BaCuGe [P63/mmc] by phonons alone in r2SCAN, at 300 K -> electronic mean free path ℓ at T = 300 K calculated with r²SCAN 5.0 nm